Computed values

amorphous 2:1:3 indium-gallium-zinc oxide, In atom (neighbours O at 2.10, 2.16, 2.19 and 2.20 Å; H at 1.80 Å; nearest metal Zn at 3.10 Å; 1.8 Å from the defect) at an O vacancy with one H 3.7 Å away (charge +1; as H on metal; the missing O was bonded to 3 In and 2 Zn; the metals nearest to the vacant site are Zn at 2.2 Å, In at 2.2 Å, In at 2.3 Å, In at 2.5 Å and Zn at 2.5 Å) / LAK ΔSCF on r2SCAN geometries (remark: not checked against measurements; a learned potential made the glass; without the cell's charged background, about 0.2 eV higher per unit of positive charge) / core-level In 3d binding-energy shift (relative to its element's mean in the defect-free film): -0.01 eV
amorphous 2:1:2 indium-gallium-zinc oxide, In atom (with a share of the trapped electrons; neighbours O at 2.19, 2.20, 2.40 and 2.43 Å; nearest metal Zn at 2.85 Å; 1.94 Å from the defect) at an O vacancy (charge 0; the missing O was bonded to 1 In and 3 Zn; nearest metals Zn at 1.5 Å, In at 1.9 Å, Zn at 2.3 Å, Zn at 2.5 Å and Zn at 3.7 Å) / HSE06 ΔSCF on r2SCAN geometries (remark: not checked against measurements; a learned potential made the glass) / core-level In 3d binding-energy shift (relative to its element's mean in the defect-free film): -0.19 eV
a-HfO$_2$/a-In$_2$O$_3$ stack, In atom (bonded to 6 O at 2.09 to 2.21 Å; 3.2 Å from the defect's centre; 2.2 Å into the amorphous In2O3 from the interface) at an In vacancy with added 3 H (charge +2; 3.5 Å into the amorphous In2O3 from the interface) in a stack / PBEsol ΔSCF on HSE06 geometries (remark: atoms' shifts narrowly missed their lab check; one small model of the interface; includes a wider rearrangement of the stack) / core-level In 3d binding-energy shift (relative to the mean line inside the amorphous In2O3 without the defect): -0.10 eV / initial-state part of the In 3d shift (relative to the mean line inside the amorphous In2O3 without the defect): -0.21 eV / final-state (screening) part of the In 3d shift (relative to the mean line inside the amorphous In2O3 without the defect): 0.11 eV
amorphous In-Ga oxide (In:Ga = 2:1), In atom (neighbours O at 2.08, 2.18, 2.19, 2.21 and 2.27 Å; H at 1.91 Å; nearest metal Ga at 3.11 Å; 1.91 Å from the defect) at an O vacancy holding two H (charge 0; as two H on metals; the missing O was bonded to 4 In; nearest metals In at 2.2 Å, In at 2.2 Å, In at 2.3 Å, In at 2.4 Å and Ga at 3.7 Å) / HSE06 ΔSCF on r2SCAN geometries (remark: not checked against measurements; a learned potential made the glass) / core-level In 3d binding-energy shift (relative to its element's mean in the defect-free film): -0.19 eV